{"formula": "Sr3O6As", "sg": "Cmc21", "xc": "r²SCAN and HSE06", "remark": "signs depend on the cell's orientation", "piezoelectric stress coefficient e15 [C/m²]": 0.09, "piezoelectric stress coefficient e24 [C/m²]": -0.12, "piezoelectric stress coefficient e31 [C/m²]": -0.15, "piezoelectric stress coefficient e32 [C/m²]": -0.35, "piezoelectric stress coefficient e33 [C/m²]": -0.38}
{"formula": "PdMgO3", "sg": "R3c", "xc": "r2SCAN meta-GGA", "remark": "signs depend on the cell's orientation", "piezoelectric stress coefficient e15 [C/m²]": -0.21, "piezoelectric stress coefficient e22 [C/m²]": -0.28, "piezoelectric stress coefficient e31 [C/m²]": -0.31, "piezoelectric stress coefficient e33 [C/m²]": 0.39}
{"formula": "ordered Ge0.5Si0.5S2", "sg": "I-4", "xc": "r2SCAN meta-GGA", "remark": "signs depend on the cell's orientation", "piezoelectric stress coefficient e14 [C/m²]": 0.01, "piezoelectric stress coefficient e15 [C/m²]": 0.01, "piezoelectric stress coefficient e31 [C/m²]": -0.01, "piezoelectric stress coefficient e36 [C/m²]": 0.15}
{"formula": "ordered ZnSiAs1.5P0.5", "sg": "C2", "xc": "r2SCAN meta-GGA", "remark": "signs depend on the cell's orientation", "piezoelectric stress coefficient e14 [C/m²]": 0.11, "piezoelectric stress coefficient e16 [C/m²]": -0.09, "piezoelectric stress coefficient e21 [C/m²]": -0.06, "piezoelectric stress coefficient e22 [C/m²]": -0.03, "piezoelectric stress coefficient e23 [C/m²]": 0.00, "piezoelectric stress coefficient e25 [C/m²]": 0.04}
{"formula": "ordered MgTe0.5S0.5", "sg": "P3m1", "xc": "r²SCAN+rVV10 and r²SCAN", "remark": "signs depend on the cell's orientation", "piezoelectric stress coefficient e15 [C/m²]": 0.14, "piezoelectric stress coefficient e22 [C/m²]": -0.12, "piezoelectric stress coefficient e31 [C/m²]": 0.15, "piezoelectric stress coefficient e33 [C/m²]": -0.57}
{"formula": "Ti3TeO8", "sg": "P1", "xc": "r2SCAN meta-GGA", "remark": "signs depend on the cell's orientation", "piezoelectric stress coefficient e21 [C/m²]": 0.14, "piezoelectric stress coefficient e22 [C/m²]": 0.14, "piezoelectric stress coefficient e23 [C/m²]": 0.08, "piezoelectric stress coefficient e24 [C/m²]": -0.04, "piezoelectric stress coefficient e25 [C/m²]": 0.11, "piezoelectric stress coefficient e26 [C/m²]": 0.00}
{"formula": "MnSb3(PO4)6", "sg": "P1", "xc": "r²SCAN+U and HSE06", "remark": "signs depend on the cell's orientation", "piezoelectric stress coefficient e31 [C/m²]": 0.00, "piezoelectric stress coefficient e32 [C/m²]": -0.01, "piezoelectric stress coefficient e33 [C/m²]": -0.05, "piezoelectric stress coefficient e34 [C/m²]": -0.07, "piezoelectric stress coefficient e35 [C/m²]": 0.03, "piezoelectric stress coefficient e36 [C/m²]": 0.02}
{"formula": "BaTmFe4O7", "sg": "P21", "xc": "r²SCAN+U and HSE06", "remark": "signs depend on the cell's orientation", "piezoelectric stress coefficient e34 [C/m²]": -0.70, "piezoelectric stress coefficient e36 [C/m²]": -0.43}
{"formula": "wurtzite aluminium nitride", "sg": "P63mc", "xc": "r2SCAN meta-GGA", "remark": "signs depend on the cell's orientation", "piezoelectric stress coefficient e15 [C/m²]": -0.31, "piezoelectric stress coefficient e31 [C/m²]": -0.59, "piezoelectric stress coefficient e33 [C/m²]": 1.51, "lab value": "piezoelectric coefficient e15 = -0.48 C/m² (hexagonal), piezoelectric coefficient e31 = -0.58 C/m² (wurtzite, 298 K), piezoelectric coefficient e33 = 1.55 C/m² (hexagonal)"}
{"formula": "NaZn(CO3)(OH)", "sg": "Pc", "xc": "r2SCAN meta-GGA", "remark": "signs depend on the cell's orientation", "piezoelectric stress coefficient e31 [C/m²]": -0.05, "piezoelectric stress coefficient e32 [C/m²]": -0.40, "piezoelectric stress coefficient e33 [C/m²]": 0.51, "piezoelectric stress coefficient e35 [C/m²]": -0.17}
{"formula": "ordered Mg0.5Cd0.5Te0.5Se0.5", "sg": "R3m", "xc": "r²SCAN+rVV10 and r²SCAN", "remark": "signs depend on the cell's orientation", "piezoelectric stress coefficient e15 [C/m²]": 0.04, "piezoelectric stress coefficient e22 [C/m²]": 0.13, "piezoelectric stress coefficient e31 [C/m²]": 0.09, "piezoelectric stress coefficient e33 [C/m²]": -0.25}
{"formula": "CdCu2GeTe2S2", "sg": "C2", "xc": "r2SCAN meta-GGA", "remark": "signs depend on the cell's orientation", "piezoelectric stress coefficient e14 [C/m²]": 0.04, "piezoelectric stress coefficient e16 [C/m²]": 0.04, "piezoelectric stress coefficient e21 [C/m²]": 0.05, "piezoelectric stress coefficient e22 [C/m²]": 0.07, "piezoelectric stress coefficient e23 [C/m²]": -0.06, "piezoelectric stress coefficient e25 [C/m²]": 0.03}
{"formula": "MgZnSi2As4", "sg": "I-4", "xc": "r2SCAN meta-GGA", "remark": "signs depend on the cell's orientation", "piezoelectric stress coefficient e14 [C/m²]": 0.04, "piezoelectric stress coefficient e15 [C/m²]": 0.05, "piezoelectric stress coefficient e31 [C/m²]": 0.04, "piezoelectric stress coefficient e36 [C/m²]": -0.03}
{"formula": "AlCa3Na3P4", "sg": "P63mc", "xc": "r2SCAN meta-GGA", "remark": "signs depend on the cell's orientation", "piezoelectric stress coefficient e15 [C/m²]": 0.09, "piezoelectric stress coefficient e31 [C/m²]": 0.25, "piezoelectric stress coefficient e33 [C/m²]": -0.46}
{"formula": "defect chalcopyrite zinc selenogallate", "xc": "r2SCAN meta-GGA", "remark": "signs depend on the cell's orientation", "piezoelectric stress coefficient e14 [C/m²]": 0.05, "piezoelectric stress coefficient e15 [C/m²]": 0.02, "piezoelectric stress coefficient e31 [C/m²]": 0.01, "piezoelectric stress coefficient e36 [C/m²]": 0.08}
{"formula": "AgY5Se8", "sg": "F-43m", "xc": "r²SCAN+rVV10 and r²SCAN", "remark": "signs depend on the cell's orientation", "piezoelectric stress coefficient e14 [C/m²]": 0.02}
{"formula": "V5MgO12", "sg": "P1", "xc": "r²SCAN+U and HSE06", "remark": "signs depend on the cell's orientation", "piezoelectric stress coefficient e21 [C/m²]": 0.04, "piezoelectric stress coefficient e22 [C/m²]": 0.19, "piezoelectric stress coefficient e23 [C/m²]": -0.17, "piezoelectric stress coefficient e24 [C/m²]": 0.10, "piezoelectric stress coefficient e25 [C/m²]": -0.10, "piezoelectric stress coefficient e26 [C/m²]": 0.05}
{"formula": "In4MnZnS8", "sg": "Cm", "xc": "r²SCAN+rVV10 and PBEsol+U", "remark": "signs depend on the cell's orientation", "piezoelectric stress coefficient e11 [C/m²]": -0.44, "piezoelectric stress coefficient e12 [C/m²]": -0.12, "piezoelectric stress coefficient e13 [C/m²]": -0.12, "piezoelectric stress coefficient e15 [C/m²]": -0.02, "piezoelectric stress coefficient e24 [C/m²]": -0.04, "piezoelectric stress coefficient e26 [C/m²]": 0.01}
{"formula": "SbSeS5", "sg": "P1", "xc": "r²SCAN+rVV10 and r²SCAN", "remark": "signs depend on the cell's orientation", "piezoelectric stress coefficient e11 [C/m²]": 0.29, "piezoelectric stress coefficient e12 [C/m²]": 0.11, "piezoelectric stress coefficient e13 [C/m²]": 0.06, "piezoelectric stress coefficient e14 [C/m²]": -0.04, "piezoelectric stress coefficient e15 [C/m²]": -0.05, "piezoelectric stress coefficient e16 [C/m²]": 0.00}
{"formula": "BOS", "sg": "P1", "xc": "r²SCAN+rVV10 and r²SCAN", "remark": "signs depend on the cell's orientation", "piezoelectric stress coefficient e11 [C/m²]": 0.05, "piezoelectric stress coefficient e12 [C/m²]": 0.01, "piezoelectric stress coefficient e13 [C/m²]": -0.01, "piezoelectric stress coefficient e14 [C/m²]": 0.00, "piezoelectric stress coefficient e15 [C/m²]": 0.06, "piezoelectric stress coefficient e16 [C/m²]": -0.03}
{"formula": "ordered HfSe1.5S1.5", "sg": "Pm", "xc": "r²SCAN+rVV10 and r²SCAN", "remark": "signs depend on the cell's orientation", "piezoelectric stress coefficient e31 [C/m²]": 0.02, "piezoelectric stress coefficient e32 [C/m²]": 0.02, "piezoelectric stress coefficient e33 [C/m²]": 0.04, "piezoelectric stress coefficient e35 [C/m²]": 0.00}
{"formula": "SmRb3P2S8", "sg": "P21", "xc": "r²SCAN+rVV10 and r²SCAN", "remark": "signs depend on the cell's orientation", "piezoelectric stress coefficient e34 [C/m²]": -0.03, "piezoelectric stress coefficient e36 [C/m²]": -0.03}
{"formula": "V2TiMnO6", "sg": "P1", "xc": "r²SCAN+U and HSE06", "remark": "signs depend on the cell's orientation", "piezoelectric stress coefficient e31 [C/m²]": -0.37, "piezoelectric stress coefficient e32 [C/m²]": -0.31, "piezoelectric stress coefficient e33 [C/m²]": 0.06, "piezoelectric stress coefficient e34 [C/m²]": -0.14, "piezoelectric stress coefficient e35 [C/m²]": -0.01, "piezoelectric stress coefficient e36 [C/m²]": 0.06}
{"formula": "YSnF7", "sg": "P21", "xc": "r2SCAN meta-GGA", "remark": "signs depend on the cell's orientation", "piezoelectric stress coefficient e34 [C/m²]": 0.02, "piezoelectric stress coefficient e36 [C/m²]": -0.05}